## indium gallium zinc oxide [P2/m, no. 10], (F<sub>i</sub>–F<sub>O</sub>) defect complex, Ga and Zn ordered in rows, charge +1, spin 1/2, on the O site with 2 Ga and 2 Zn at a mean 1.99 Å, about C1 symmetry, nucleus: Ga with 5 O at 1.89 to 2.09 Å, 3.5 Å from the atom with the most spin
PBEsol on HSE06 geometries results
remark: the sign means little, as η is near 1
C<sub>Q</sub>(⁶⁹Ga): 6.23 MHz

## SnO2 (P42/mnm) with As on 4.17% of the Sn sites (1.1×10²¹ cm⁻³), periodic array of neutral dopants, at the undoped r2SCAN lattice, no spin-orbit coupling
HSE06 on r2SCAN geometries results
remark: not checked against measurements
ratio of doped to pristine band group velocity at the Fermi level, with supercell folding corrected for: 0.98
Fermi-surface spectral weight of the unfolded band: 71 %
As-derived fraction of the band at the Fermi level E<sub>F</sub>: 13 %
fraction of the band on the replaced host atom prior to doping, at the Fermi surface: 2.3 %

## Sr(C5Me5)2 adsorbed on hydroxylated α-Al2O3(0001), with 15.3 bridging OH per nm², coverage 0.73 per nm², intact
r2SCAN+rVV10 results
remark: not checked against measurements
electronic adsorption energy ΔE<sub>ads</sub>, exothermic negative: -1.19 eV

## the reaction BH2Cl* → BHCl* + H* on Ir(111)
harmonic transition-state theory on rev-vdW-DF2 results
remark: this method missed its lab check on barriers; only an estimate, as no saddle converged
decadic logarithm of the forward rate coefficient in s⁻¹ at 200 °C: 10.1
decadic logarithm of the forward rate coefficient in s⁻¹ at 300 °C: 10.6
decadic logarithm of the forward rate coefficient in s⁻¹ at 400 °C: 10.9
log10 k<sub>b</sub> (s⁻¹ per site, unit coverages) at 300 °C: 9.8
common logarithm of the reaction probability per molecule striking the surface from the gas at 300 °C: 0.0

## unmodified molybdenum (110), ordered monolayer of the thiol C2H6S (R-SH → RS* + ½ H2, R = ethyl), packing density 3.58 molecules/nm², 1 per supercell
rev-vdW-DF2 results
remark: this kind of calculation missed its lab check
SAM thickness (uncoated surface's top atom to molecules' top atom, H atoms excluded): 3.8 angstrom

## wurtzite Al0.75Sc0.25N with Ca on 2.08% of the cation sites and Zr on 2.08% of the cation sites, stress-free, one quasi-random Al34Sc12ZrCaN48 cell, uniform polarization reversal through the layered hexagonal structure
r2SCAN+rVV10 results
mean anion displacement relative to the cations: 1.088 angstrom
effective charge per anion over the polarization reversal path: -3.00 e

## the gas-phase dissociative ionization e⁻ + InFCl2 → InFCl⁺ + Cl + 2 e⁻
PBE0-D3(BJ)//ωB97X-D3(BJ) results
remark: not checked against measurements
thermochemical threshold E<sub>th</sub>(0 K): 12.10 eV

## gas-phase reaction AlH2(dmap) → AlH(CH3N(CH3)CH2CH(CH2)O) + H2, dmap: 1-dimethylamino-2-propoxide
RPBE//PBE0-D3(BJ) results
remark: not checked against measurements
molar enthalpy of reaction at 298 K: 111.9 kJ/mol

## Dy-substituted m-phase ZrO<sub>2</sub> (P21/c) with a Dy cation fraction of 12.5% and a compensating O-vacancy fraction of 3.12%, zero external stress, random alloy modelled by one Zr<sub>28</sub>Dy<sub>4</sub>O<sub>62</sub> SQS
r2SCAN+rVV10 results
remark: not checked against measurements
average high-frequency dielectric constant ε<sub>∞</sub>: 4.73

## polar orthorhombic (Pca21) HfO2 with Mn on 6.25% of the cation sites and compensating vacancies on 3.12% of the O sites, stress-free, one quasi-random Hf30Mn2O62 cell
PBEsol results
orientationally averaged static dielectric constant, clamped cell: 22.1
ε<sub>a</sub> at fixed strain (static, long axis): 19.7
static relative permittivity ε<sub>r</sub> along the b axis at constant strain: 23.3
ε<sub>33</sub>^S (static, polar axis c): 23.3

## dissociative electron attachment to gas-phase H<sub>2</sub>O<sub>2</sub> yielding H⁻ and HO<sub>2</sub>, parent molecule: hydrogen peroxide
ωB97M-V//ωB97X-D3(BJ) results
remark: not checked against measurements
thermochemical threshold E<sub>th</sub>(0 K): 2.82 eV

## one Ni adatom on free-standing monolayer h-BN with a Stone-Wales defect, adsorption site on approach from below
r2SCAN+rVV10 results
remark: this method missed its lab check; the atom heals the defect
h above the central plane of the sheet: -1.99 angstrom

## an isolated pair of neutral Be and Hg atoms, lowest electronic state found, classical scattering by the repulsive part of the potential, by centre-of-mass energy
scalar-relativistic LDA results
remark: not checked against measurements
σ<sub>MT</sub>(E = 100 eV): 2.60 Å²
σ<sub>MT</sub>(E = 300 eV): 1.46 Å²
σ<sub>MT</sub>(E = 1000 eV): 0.669 Å²
σ<sub>MT</sub>(E = 3000 eV): 0.294 Å²

## Mn-substituted m-phase Hf<sub>0.5</sub>Zr<sub>0.5</sub>O<sub>2</sub> (P21/c) with a Mn cation fraction of 6.25% and a compensating O-vacancy fraction of 3.12%, zero external stress, random alloy modelled by one Hf<sub>15</sub>Zr<sub>15</sub>Mn<sub>2</sub>O<sub>62</sub> SQS
HSE06 on r2SCAN+rVV10 geometries results
remark: not checked against measurements
computed band-gap energy (counting any defect levels): 3.81 eV

## aqueous Si-Si bond oxidation with H<sub>2</sub>O<sub>2</sub> as the oxidant in the SiH<sub>2</sub>(OH)-Si(SiH<sub>3</sub>)(GeH<sub>3</sub>)<sub>2</sub> cluster used to model SiGe, reactants plus 3 explicit H2O, etchant conc. 1 M, multistep oxidative route
ωB97M-V/SMD//B3LYP-D4 results
remark: this method missed its lab check
ΔG‡(25 °C, largest rise from reactants or any earlier minimum): 89.5 kJ/mol
log10 k (Eyring, per bond, k in s⁻¹, 25 °C, 1 M etchant): -2.9
log_10 of the second-order transition-state theory rate constant per bond in M⁻¹ s⁻¹ (25 °C, dilute limit): -2.9

## TiN(100) (clean surface), tricarbonyl(trimethylenemethane)ruthenium adsorbed on a full inhibitor layer of butanal (bound by butanal → C4H7O* + ½ H2; 5.6 per nm²), 1.78 nm² periodic slab model
r2SCAN+rVV10 results
remark: its electronic state is in doubt
shortest oxygen–hydrogen distance, from the molecule to an inhibitor: 2.54 angstrom
height of the precursor Ru atom above the topmost heavy atom of the undisturbed layer: 1.3 angstrom
Q<sub>Bader</sub>(adsorbate): -0.02 e

## rutile TiO2 with 1 Ge for Ti in 8 formula units, (110) film at 0% biaxial strain, space group C2/m, the ideal rutile cell's axes a ≤ b, single domain at 0 K and fixed strain
PBEsol results
remark: the same calculation in r2SCAN+rVV10 missed its lab check; for one orientation of the dopants; undoped rutile TiO2 comes out much too soft
smallest principal component of the static permittivity tensor: 98.4
principal static dielectric constant ε<sub>2</sub> (ε<sub>1</sub> ≤ ε<sub>2</sub> ≤ ε<sub>3</sub>): 185
static dielectric constant κ along the highest-permittivity principal axis: 202

## In/Ta co-substituted Pca2₁ Hf<sub>0.5</sub>Zr<sub>0.5</sub>O<sub>2</sub> (In on 6.25% of cation sites, Ta on 6.25% of cation sites), zero external stress, random alloy modelled by one Hf<sub>14</sub>Zr<sub>14</sub>In<sub>2</sub>Ta<sub>2</sub>O<sub>64</sub> SQS
r2SCAN+rVV10 results
average QTAIM atomic charge of In: 2.03 e
average QTAIM atomic charge of Hf: 2.73 e
average QTAIM atomic charge of Zr: 2.69 e
average QTAIM atomic charge of Ta: 3.04 e
average QTAIM atomic charge of O: -1.34 e

## clean C54-TiSi<sub>2</sub>(001) with adsorbed CH<sub>2</sub>, adsorbed without dissociation, 0.64/nm²
r2SCAN+rVV10 results
remark: the thin slab distorts; the surface is metastable, as it has a lower form
min. d(C–Ti), adsorbate C to surface Ti: 2.55 angstrom
min. d(C–Si), adsorbate C to surface Si: 1.94 angstrom
largest change in C-H bond length on adsorption: 0.038 angstrom

## bare W(110) slab, reaction HfCp(NMe2)3 → C11H22HfN3* + H* (by C-H scission; HfCp(NMe2)3 = (cyclopentadienyl)tris(dimethylamido)hafnium) at a full inhibitor layer of aniline (bound by aniline → C6H6N* + ½ H2; 2.0 per nm²), less one molecule per cell,, 1.48 nm² periodic slab model
r2SCAN+rVV10 results
remark: an unconfirmed saddle
C–H distance between the reacting atoms in the transition state: 1.57 angstrom
H–W distance between the reacting atoms in the transition state: 1.85 angstrom
C–W distance between the reacting atoms in the transition state: 3.49 angstrom

## Al at the coincidence interface of Mo(110) with Ta-terminated WC-type TaN(0001), one solute atom per 1.05 nm², matched at 15:14 surface cells, rotated by 0.4°, TaN strained by 1.4% and -0.7%
PBEsol results
remark: the same calculation in r2SCAN missed its lab check; an idealized interface, with no sites tried inside the TaN
Rice-Wang change in cleavage work per impurity atom (negative when embrittling), impurity left on the Mo side of the cleaved interface: -0.67 eV

## hexagonal cadmium(II) sulfide, Ti<sub>Cd</sub> defect
HSE06 results
nearest-neighbour Ti–S distance, charge state +2: 2.28 angstrom
distance of the Ti atom from the lattice site, charge +2: 0.01 angstrom
nearest-neighbour Ti–S distance, charge state +1: 2.39 angstrom
distance of the Ti atom from the lattice site, charge +1: 0.01 angstrom
nearest-neighbour Ti–S distance, charge state 0: 2.48 angstrom
distance of the Ti atom from the lattice site, charge 0: 0.02 angstrom

## polar orthorhombic (Pca21) Hf0.5Zr0.5O2, (001) film at -1% biaxial strain, one quasi-random Hf16Zr16O64 cell, uniform polarization reversal with the polar and spacer layers swapping roles
r2SCAN+rVV10 results
remark: not checked against measurements
switching barrier E<sub>b</sub>: 65.2 meV per formula unit
c-axis spontaneous polarization, half the polarization change on switching: 57.2 μC/cm2

## otherwise hydrogen-covered silicon (110) face, band of the Si-H stretch of SiH2 bonded to Ge and Si (2 modes per cell) at the reacting site after the step Si2H6(g) → Si2H5* + H* (at two bonded surface atoms (bare Ge and bare Ge)), slab model with a cell area of 1.3 nm²
r2SCAN+rVV10 results
remark: the product may have lower forms
mean bond length ⟨r⟩ of the stretching bonds: 1.491 angstrom
longitudinal Cartesian force constant between the bonded atoms: 16.1 eV/Å²